Task: estimate the HSE06 hybrid DFT result for potassium niobium oxide (K$_5$NbO$_5$) in C2/c.
Answer: calculated smallest valence-to-conduction band separation at the same k-point 4.19 eV

Q: What does HSE06 hybrid DFT give for thallium indium phosphide (TlInP$_2$) in R3m?
A: The calculated smallest valence-to-conduction band separation at the same k-point is 0.26 eV and the calculated band gap including spin-orbit coupling is 0.21 eV.

Task: estimate the HSE06 hybrid DFT result for lithium nitride (Li$_3$N) in Pm$\bar{3}$n.
Answer: calculated smallest valence-to-conduction band separation at the same k-point 4.29 eV, mass per unit volume 1.87 g/cc and energy relative to the most stable decomposition products 186 meV per atom
Measurements on Li3N (P6/mmm) find a density of 1.27 g/cm³.

Task: estimate the HSE06+D3 result for InClF2 in #63.
Answer: calculated smallest valence-to-conduction band separation at the same k-point 4.67 eV, calculated band gap including spin-orbit coupling 4.65 eV, mass per unit volume 4.25 g/cc and energy relative to the most stable decomposition products 37 meV per atom

Q: What does HSE06 hybrid DFT give for zinc blende GeC in F$\bar{4}$3m?
A: The calculated smallest valence-to-conduction band separation at the same k-point is 4.59 eV, the calculated band gap including spin-orbit coupling is 2.37 eV, the mass per unit volume is 5.93 g/cc and the energy relative to the most stable decomposition products is 385 meV per atom.

Q: What does HSE06 hybrid DFT give for TlCu$_2$PSe$_3$ in P2$_1$3?
A: The calculated smallest valence-to-conduction band separation at the same k-point is 1.84 eV.

Task: estimate the HSE06 hybrid DFT result for yttrium manganese sulfide (Y$_4$MnS$_7$) in Cm.
Answer: calculated smallest valence-to-conduction band separation at the same k-point 2.03 eV and calculated band gap including spin-orbit coupling 1.82 eV

Q: What does HSE06 hybrid DFT give for Pt2SeS in P-4m2?
A: The calculated smallest valence-to-conduction band separation at the same k-point is 1.53 eV, the calculated band gap including spin-orbit coupling is 1.43 eV, the mass per unit volume is 10.37 g/cc and the energy relative to the most stable decomposition products is 16 meV per atom.